DFT results

Hf1 Y1 Zn2 [P4/mmm, No. 123] was studied in DFT (PBEsol), where its electron-phonon resistivity at 300 K equals 54.1 μΩ cm.